{"formula": "hydrogenated amorphous silicon carbide (a-SiC:H, 42 at.% H, Si40C44H60 cell)", "case": "reaction Si-C + NH3 → Si-NH2 + H-C of one molecule with one Si-C bond, arithmetic mean across 3 typical bonds", "xc": "r2SCAN on r2SCAN+rVV10 geometries", "remark": "barely checked against measurements; the glass is a bond-switching model; probably about 0.2 eV too low, to judge by coupled cluster on molecules", "ΔE‡ (relative to the separated gas molecule and glass) [eV]": 3.93, "activation energy Ea from the lowest-energy pre-reaction state at the bond [eV]": 3.18}
{"formula": "layer-ordered wurtzite AlN with B on 25% of cation sites, all in every second (0001) cation layer", "case": "variable-cell relaxation to zero stress, Al36B12N48 supercell", "xc": "PBEsol", "longitudinal bulk acoustic wave velocity along the c axis, open circuit [km/s]": 11.49}
{"formula": "neutral H atom interacting with a neutral Pd atom in vacuum", "case": "energetically most favorable electronic state identified", "xc": "scalar-relativistic r2SCAN", "HOMO energy at 0.6 Å [eV]": -5.00, "HOMO energy at 0.7 Å [eV]": -5.04, "HOMO energy at 0.8 Å [eV]": -5.07, "HOMO energy at 0.9 Å [eV]": -5.10, "HOMO energy at 1 Å [eV]": -5.13, "HOMO energy at 1.1 Å [eV]": -5.17}
{"formula": "wurtzite GaN", "sg": "P6_3mc", "case": "vacancy–Sn complex (V_Ga–Sn_Ga), spin-polarized, total moment 2 μB at charge state 0 and 1 μB at charge state -1", "xc": "r2SCAN", "remark": "such barriers missed their lab check, and real ones can be far lower", "Marcus barrier for valence-band hole capture by the -1 charge state [eV]": 0.25}